DFT results

Within HSE, scandium oxysulfide [P-3m1] is found to have a calculated min. direct gap of 3.971 eV.
Within optB88-vdW, Cd4HgS5 [I-4m2] is found to have a calculated min. direct gap of 0.553 eV.
Within optB88-vdW, Sc2InGaN4 [R3m] is found to have a calculated min. direct gap of 1.430 eV.
Within HISS+SOC, SrCaI4 [P2/m] (biaxial ε_∥ = -1%, (100) plane) is found to have a calculated min. direct gap of 4.794 eV.
Within HLE17, Li2CdI4 [Cmmm] is found to have a calculated min. direct gap of 2.713 eV.
Experimentally, unstrained CdS (P63mc) has a band gap of 2.42 eV (bulk). Within GGA-PBEsol, hexagonal cadmium sulfide (applied [0001]–[1-100] shear of +2.25%) is found to have a calculated min. direct gap of 1.064 eV.
When unstrained BaTiO3 (tetragonal, P4mm) is measured, the smallest direct gap is 3.05 eV (single crystal, 298 K, from k^2 extrapolation, optical absorption edge). Within HISS, rhombohedral BaTiO3 [R3m] (+1.6% biaxial strain in the (11-20) plane, other dimensions held) is found to have a calculated min. direct gap of 5.304 eV.
NbSe2Cl2 [C2/m] was studied in HSE06+D3(BJ), where its calculated min. direct gap equals 1.456 eV.